Calculated properties

N vacancy near the heterointerface of Al0.25Ga0.75N grown pseudomorphically on GaN(0001), 3.5 Å deep in Al0.25Ga0.75N, from interface 1 (Ga-polar (0001) GaN against Al0.25Ga0.75N), coordinated by 1 Al and 3 Ga by HSE (remark: one site in one model; this method missed its lab check) → isotropic Ga-69 hyperfine coupling constant of the atom with the largest spin density, charge state 0 1438.6 MHz
an O vacancy near the interface of Al2O3 on Al0.25Ga0.75N(0001), 1.1 Å into the amorphous Al2O3 from interface 1, the Ga face, (0001), of Al0.25Ga0.75N against Al2O3, at a site bonded to 2 Al + 1 Ga by HSE (remark: one site in one model; this method missed its lab check) → isotropic Ga-69 hyperfine coupling constant of the atom with the largest spin density, charge state +1 2028.8 MHz